Simulation summary

We ran DFT-PBEsol on Cl at the Σ17 (530)[001] symmetric tilt grain boundary in bcc Mo (one solute atom per 0.87 nm²) (remark: the same calculation in r2SCAN missed its lab check) and found that its E_seg,min (from a bulk Mo substitutional site, negative if bound) is -1.70 eV.